The reaction AlMe3 → AlMe2* + Me* (dissociative adsorption) on adsorbate-free rutile TiO2(110) (1.15 nm² supercell) was studied in r²SCAN+rVV10 (remark: sensitive to the slab's thickness), where its qB(reacting Ti, TS) equals 2.33 e, its qB(reacting O, TS) equals -1.40 e, its qB(reacting Al, TS) equals 2.44 e and its qB(reacting C, TS) equals -0.75 e.